When BiPt₇ in Fm3̄m, cubic is calculated with r2SCAN meta-GGA, the N(E_F) is 1.20 per eV per atom. We ran r2SCAN+rVV10 on At₃Sr in P2₁/m, monoclinic and found that its N(E_F) is 0.11 per eV per atom. When Ag₅Y in F4̄3m, cubic is calculated with r2SCAN meta-GGA, the N(E_F) is 0.55 per eV per atom. We ran r2SCAN meta-GGA on AgInSr in Imm2, orthorhombic and found that its N(E_F) is 0.50 per eV per atom. When SrPd2Ge in R-3m is calculated with r2SCAN meta-GGA, the N(E_F) is 0.50 per eV per atom. When Ta6Zn7 in R-3m is calculated with r2SCAN meta-GGA, the N(E_F) is 0.33 per eV per atom. We ran r2SCAN meta-GGA on C₂SiTa₄Zn in P6̄m2, hexagonal and found that its N(E_F) is 0.34 per eV per atom. We ran r2SCAN meta-GGA on Al₂CRhTi₃ in Fd3̄m, cubic and found that its N(E_F) is 0.55 per eV per atom.